Simulation summary

Crystal & Symmetry & System & Theory & Remark & Resistivity from phonons at 300 K (in the basal plane) [μΩ cm] & Resistivity from phonons at 300 K (along c) [μΩ cm] & Electron-phonon coupling constant λ & Electrons' mean free path at 300 K [nm] \\
\hline
AuMoTi & P4/nmm, #129 & lattice fixed to that of TiNbAu & DFT (r2SCAN) & - & 20.83 & 31.98 & 0.321 & 7.063 \\
GaMoPd & P$\bar{6}$m2, #187 & - & DFT (PBEsol) & - & 46.94 & 42.39 & 0.929 & 2.438 \\
RuNiRh & I4mm & - & DFT (r2SCAN) & - & 10.72 & 12.99 & 0.445 & 4.938 \\
ZnZr$_3$ & P6$_3$/mmc, #194 & lattice fixed to that of MgZr$_3$ & DFT (r2SCAN) & doubtful & 175.7 & 190.4 & 1.432 & 0.791 \\
AlC$_2$SnTi$_4$ & P$\bar{6}$m2, #187 & - & DFT (PBEsol) & - & 11.92 & 27.73 & 0.187 & 12.31 \\
Pt$_3$W & I4/mmm, #139 & - & DFT (PBEsol) & - & 14.69 & 24.97 & 0.360 & 6.142 \\
InNTi$_2$ & R$\bar{3}$m, #166 & - & DFT (r2SCAN) & - & 42.33 & 38.60 & 0.643 & 5.669 \\
LaRuGe & P4/nmm & - & DFT (PBEsol) & - & 64.43 & 43.05 & 0.508 & 2.932 \\